Calculated properties

Calculations on a neutral Ru vacancy in RuAgO4 (space group C2/c) (24-atom cell) with AM05 (remark: doubtful: the average over energy may be far from the value at the Fermi level itself, and can even change the other way) yield a density of states within about 0.4 eV of the Fermi energy of 0.590 states/eV per atom.

Calculations on Ca₂Ga₃InZn₄ (space group P4̄m2) with hybrid DFT (HSE06) yield a density of states within about 0.4 eV of the Fermi energy of 0.284 states/eV per atom.

With HISS, we obtain for the (100) La₂MgY surface (space group C2/m) (film 7.8 angstroms in thickness) a density of states within about 0.2 eV of the Fermi energy of 1.123 states/eV per atom.

Calculations on substitutional Ni on the Ag site (Ni_Ag) in AgCu₂Pt (space group P4/mmm) (1 in every 8 substituted) with r2SCAN+rVV10 yield a density of states within about 0.4 eV of the Fermi energy of 0.435 states/eV per atom.

Calculations on Zn substituting for P in a sheet of AgP2VS6 (1 in 4) with DFT (PBEsol) (remark: not the ground state; doubtful) yield an electron affinity of 5.6 eV.

With r2SCAN+rVV10, we obtain for the (110) surface of Ti4Co5Ag (space group P4/mmm) (8.4 Å film) (remark: doubtful: it includes the strain energy of another functional's geometry) a surface energy γ of 2.2 J/m^2.

With hybrid DFT (HSE06), we obtain for Pd substituting for Pt (next to 12 Pt) in Pt7Cu (space group Fm-3m) (1 in 28) a substitution energy of 0.0 eV.

With r2SCAN+D3(BJ), we obtain for NbSn2S6 (space group C2/m) an average volume per atom of 22 A^3/atom.

Calculations on substitutional Ga on the Al site (Ga_Al) (14-fold site) in Al₃Ni₂Pt (space group P4/mmm) (1 in every 12 substituted) with r2SCAN+SOC yield a substitution energy of 0.6 eV.

With vdW-DF, we obtain for a free-standing 2D crystal of AuLaSTe (space group R3̄m) (2-layer slab) a density of states within about 0.2 eV of the Fermi energy of 0.033 states/eV per atom.

With hybrid DFT (HSE06), we obtain for the (100) surface of Ca2Pd2Bi (space group C2/c) (4.9 Å film) (remark: doubtful: this k-mesh is coarse for a metal) a work function Φ of 2.7 eV.

Calculations on O₈TaTi₂V (space group Imm2) with MACE-MPA-0 (machine-learned potential) yield a B0 of 195 GPa.

With SOGGA, we obtain for the (100) surface of In4GaN5 (space group Imm2) (3.4 Å film) an ionization potential (IP) of 5.2 eV.

Calculations on Cd₄MgS₈Zn₃ (space group P3m1) with ωB97X yield a calculated max. energy gap near EF of 7.191 eV and a calculated HOMO-LUMO gap of 7.191 eV.

Calculations on the (100) N₄NbTaTi₂ surface (space group I4/mmm) (film 10.8 angstroms in thickness) with HSEsol yield a density of states within about 0.2 eV of the Fermi energy of 0.327 states/eV per atom.

Calculations on the (0001) Cr₃N₂ surface (space group R3̄c) (film 7.1 angstroms in thickness) with vdW-DF-C09 (remark: doubtful: it includes the strain energy of another functional's geometry) yield a surface energy γ of 2.7 J/m^2.